DFT results

Calculations on Pd<sub>2</sub>Cl<sub>5</sub>F<sub>3</sub> in Cm, no. 8 with r2SCAN+SOC (remark: doubtful) yield a harmonic average of the effective mass of holes over crystal directions of 3.276 m0.
With PET-MAD-S 1.6 (machine-learned potential), we obtain for NbSe in P6<sub>3</sub>/mmc, no. 194 (on the lattice of NbS) a lowest q = 0 optical phonon frequency ν<sub>opt</sub> (minus sign if imaginary) of 177.9 cm-1.
Calculations on ordered Sc<sub>0.25</sub>In<sub>0.25</sub>Al<sub>0.5</sub>N in P2/m, no. 10 with WC (remark: doubtful) yield a harmonic average of the effective mass of holes over crystal directions of 0.558 m0.
With PET-OMat-S (machine-learned potential), we obtain for TiTa<sub>3</sub>Si<sub>2</sub> in Fmm2, no. 42 a maximum zone-centre phonon frequency ω<sub>max</sub> of the modelled cell of 422.8 cm-1.
Calculations on LaAu<sub>2</sub>Zn<sub>2</sub> in I4/mmm, no. 139 (+1% uniaxial strain along [001]) with MACE-MPA-0 (machine-learned potential) yield a V/N of 21 Å^3/atom.
With BEEF-vdW, we obtain for Ir<sub>2</sub>Ga<sub>3</sub> in P-3m1, no. 164 a V/N of 16 Å^3/atom.
With r2SCAN, we obtain for rutile TiO2 in P42/mnm (remark: doubtful) a lowest q = 0 optical phonon frequency ν<sub>opt</sub> (minus sign if imaginary) of 76.78 cm-1.
Calculations on TaTi<sub>3</sub>S<sub>4</sub>Se<sub>4</sub> in P3m1, no. 156 (on the lattice of TaMo3S4Se4) with rVV10 yield an electronic DOS in a window of about ±0.4 eV centered on the Fermi energy of 0.555 states/eV per atom.